Task: estimate the RPBE on r2SCAN geometries result for K diffusion via vacancies in AlRu (space group Pm$\bar{3}$m) (substituting for Al, as a complex with a vacant Al site) (remark: not checked against measurements; a structure wasn't relaxed in its final electronic state; the vacancy wasn't relaxed in its final electronic state; in the lowest pair an atom of Ru has filled the Al vacancy and left its own site empty).
Answer: impurity–vacancy binding energy (positive if attractive) 1.57 eV

Q: What does PBEsol on r2SCAN geometries give for Mg diffusion via vacancies in B$_{2}$Ta (space group P6/mmm) (substituting for Ta, as a complex with a vacant Ta site) (remark: not checked against measurements; a structure wasn't relaxed in its final electronic state)?
A: The impurity–vacancy binding energy (positive if attractive) is 0.01 eV.

Q: What does r²SCAN give for Ir diffusion via vacancies in NV (space group P$\bar{6}$m2) (substituting for V, as a complex with a vacant V site) (remark: not checked against measurements)?
A: The impurity–vacancy binding energy (positive if attractive) is 0.91 eV.

Q: What does RPBE on r2SCAN geometries give for La diffusion via vacancies in CTa (space group Fm$\bar{3}$m) (substituting for Ta, as a complex with a vacant Ta site) (remark: not checked against measurements)?
A: The impurity–vacancy binding energy (positive if attractive) is -0.05 eV.

Q: What does optB86b-vdW on r2SCAN geometries give for La diffusion via vacancies in Al$_{2}$Cu (space group I4/mcm) (substituting for Al, as a complex with a vacant Al site) (remark: not checked against measurements)?
A: The impurity–vacancy binding energy (positive if attractive) is 1.61 eV.

Task: estimate the PBEsol on r2SCAN geometries result for Ga migration by the vacancy mechanism in MoC (space group P-6m2) (on Mo's site, paired with a vacancy of Mo) (remark: not checked against measurements; the host rearranges differently round the pair and the lone vacancy).
Answer: impurity–vacancy binding energy (positive if attractive) 0.98 eV

Q: What does RPBE on r2SCAN geometries give for Sb diffusion via vacancies in AlNi (space group Pm$\bar{3}$m) (substituting for Al, as a complex with a vacant Al site) (remark: not checked against measurements; in the lowest pair an atom of Ni has filled the Al vacancy and left its own site empty)?
A: The impurity–vacancy binding energy (positive if attractive) is 0.64 eV.

Q: What does PBEsol on r2SCAN geometries give for Cd diffusion via vacancies in CZr (space group Fm$\bar{3}$m) (substituting for C, as a complex with a vacant C site) (remark: not checked against measurements)?
A: The impurity–vacancy binding energy (positive if attractive) is 0.12 eV.